r²SCAN + SOC run on alpha-magnesium sesquicarbide, conduction electrons finished: Seebeck coefficient (1e+18 cm⁻³ doping, 600 K) = -580 μV K⁻¹, Seebeck coefficient (1e+19 cm⁻³ doping, 600 K) = -383 μV K⁻¹, Seebeck coefficient (1e+20 cm⁻³ doping, 600 K) = -194 μV K⁻¹, Seebeck coefficient (1e+21 cm⁻³ doping, 600 K) = -60 μV K⁻¹